DFT results

## wurtzite-type GaN containing Hf at 6.25% of cation sites and charge-balancing cation vacancies at 2.08% of cation sites, zero external stress, random alloy modelled by one Ga₄₄Hf₃N₄₈ SQS
DFT-PBEsol results
remark: not checked against measurements
ε⊥^S (static, E ⊥ c): 10.56
static dielectric constant along c at fixed strain: 12.00